DFT (r2SCAN) predicts that a Zn atom (bonded to 4 O; 3.90 Å from the defect) at interstitial H (charge -1; as H on metal; nearest metals Zn at 1.7 Å, In at 1.8 Å, Ga at 2.5 Å, Zn at 3.3 Å and Zn at 3.3 Å) in a-InGaZnO4 obtained at a quenching rate of 270 K ps⁻¹ (remark: such values missed their lab check; a learned potential made the glass; usually not the lowest form at this charge) has a nuclear quadrupole coupling constant C_Q of ⁶⁷Zn of 24.9 MHz and an asymmetry parameter of the nuclear quadrupole interaction of 0.46.
HSE06 on r²SCAN geometries gives a Zn atom (bonded to 4 O; 3.82 Å from the defect) at an O vacancy (charge 0; the missing O was bonded to 3 In; nearest metals In at 1.8 Å, In at 1.9 Å, In at 2.3 Å, Zn at 3.1 Å and Zn at 3.2 Å) in amorphous In-Zn oxide (In:Zn = 1:5) (remark: such values missed their lab check; a learned potential made the glass) a nuclear quadrupole coupling constant C_Q of ⁶⁷Zn of 24.4 MHz.
LAK on r²SCAN geometries gives a Zn atom (bonded to 4 O; 2.48 Å from the defect) at interstitial H (charge -1; as H on metal; nearest metals Zn at 1.7 Å, In at 2.0 Å, Zn at 2.5 Å, Ga at 3.1 Å and Zn at 3.1 Å) in In-Ga-Zn oxide (amorphous, 1:1:2 metal atomic ratio) (remark: such values missed their lab check; a learned potential made the glass; usually not the lowest form at this charge) a nuclear quadrupole coupling constant C_Q of ⁶⁷Zn of 24.2 MHz.
HSE06 on r²SCAN geometries predicts that a Zn atom (bonded to 5 O at 1.95 to 2.48 Å) in In-Ga-Zn oxide (amorphous, 1:1:4 metal atomic ratio) (quenched structure 4, no defects) (remark: such values missed their lab check; a learned potential made the glass; the sign means little, as η is near 1) has a nuclear quadrupole coupling constant C_Q of ⁶⁷Zn of 9.5 MHz.
HSE06 on r²SCAN geometries predicts that a Zn atom (bonded to 3 O and 1 H; to 5 O without the defect; 1.88 Å from the defect) at an O vacancy holding two H (charge 0; as two H on metals; the missing O was bonded to 2 Ga and 1 Zn; nearest metals Ga at 1.9 Å, Zn at 1.9 Å, Ga at 2.2 Å, Ga at 2.8 Å and In at 3.6 Å) in In-Ga-Zn oxide (amorphous, 2:1:1 metal atomic ratio) (remark: such values missed their lab check; a learned potential made the glass; includes a lasting rearrangement of the glass; the sign means little, as η is near 1) has a nuclear quadrupole coupling constant C_Q of ⁶⁷Zn of -34.1 MHz.
HSE06 on r²SCAN geometries predicts that a Zn atom (bonded to 4 O; 3.48 Å from the defect) at an O vacancy holding one H (charge -1; as H on metal; the missing O was bonded to 1 In and 3 Zn; nearest metals In at 1.4 Å, Zn at 1.8 Å, Zn at 2.1 Å, Zn at 2.7 Å and Zn at 3.3 Å) in amorphous indium-zinc oxide (1:3 In:Zn) (remark: such values missed their lab check; a learned potential made the glass; it may ionize in a larger cell; metals trap two of the electrons, and in HSE06 such forms are almost never as stable as charge +1; the sign means little, as η is near 1) has a nuclear quadrupole coupling constant C_Q of ⁶⁷Zn of -29.1 MHz.
DFT (r2SCAN) gives a Zn atom (bonded to 4 O; to 5 O without the defect; 2.58 Å from the defect) at an O vacancy holding one H (charge -1; as H on metal; the missing O was bonded to 1 In, 2 Ga and 1 Zn; nearest metals Ga at 1.6 Å, In at 1.8 Å, Ga at 2.1 Å, Zn at 2.6 Å and Zn at 3.6 Å) in In-Ga-Zn oxide (amorphous, 1:2:1 metal atomic ratio) (remark: such values missed their lab check; a learned potential made the glass; metals trap two of the electrons, and in HSE06 such forms are almost never as stable as charge +1) a nuclear quadrupole coupling constant C_Q of ⁶⁷Zn of 24.7 MHz and an asymmetry parameter of the nuclear quadrupole interaction of 0.30.
HSE06 on r²SCAN geometries gives a Zn atom (bonded to 5 O at 2.02 to 2.43 Å) in In-Ga-Zn oxide (amorphous, 1:3:2 metal atomic ratio) (quenched structure 7, no defects) (remark: such values missed their lab check; a learned potential made the glass) a nuclear quadrupole coupling constant C_Q of ⁶⁷Zn of -16.3 MHz.
LAK on r²SCAN geometries gives a Zn atom (bonded to 5 O; 3.82 Å from the defect) at an O vacancy holding two H (charge 0; as two H on metals; the missing O was bonded to 2 In and 1 Ga; nearest metals Ga at 1.8 Å, In at 2.1 Å, Zn at 3.0 Å, In at 3.2 Å and Zn at 3.4 Å) in amorphous In-Ga-Zn oxide (In:Ga:Zn = 5:1:6) (remark: such values missed their lab check; a learned potential made the glass; includes a lasting rearrangement of the glass; the sign means little, as η is near 1) a nuclear quadrupole coupling constant C_Q of ⁶⁷Zn of 11.7 MHz.